Calculated properties

| formula | symmetry | theory | remark | highest optical phonon frequency at Γ [1/cm] |
|---|---|---|---|---|
| manganotapiolite (MnTa2O6) | - | r²SCAN+U | without LO-TO splitting | 882 |
| SD-Li2PO2N | - | r²SCAN | without LO-TO splitting | 1107 |
| GdAgSe2 | I4_1md | r²SCAN+rVV10 | has imaginary modes; without LO-TO splitting | 186 |
| Sr2Cu2CoO2Se2 | I4/mmm | r²SCAN | without LO-TO splitting | 502 |
| LaCu2F6 | C2/m | r²SCAN | without LO-TO splitting | 446 |
| Mg8B5N10I | Imma | r²SCAN | without LO-TO splitting | 1844 |
| ZnSb2O6 | P42/mnm | r²SCAN | without LO-TO splitting | 795 |
| Ce(AsO4)F | Pnma | r²SCAN | without LO-TO splitting | 916 |
| Rb2CoI4 | P21/m | r²SCAN+U+rVV10 | without LO-TO splitting | 211 |
| La6CrGe2S14 | P1 | r²SCAN | without LO-TO splitting | 426 |
| VP2O7 | P2_1 | r²SCAN+U | without LO-TO splitting | 1256 |
| BaNd2MnS5 | I4/mcm | r²SCAN | without LO-TO splitting | 388 |
| LuInO3 | Pnma | r²SCAN | has imaginary modes; without LO-TO splitting | 646 |
| IrSiS | P2_1/c | r²SCAN | without LO-TO splitting | 526 |
| PtCu3 | Pm-3m | r²SCAN | without LO-TO splitting | 233 |
| ordered HgSe0.75S0.25 | Pmn2_1 | r²SCAN+rVV10 | without LO-TO splitting | 251 |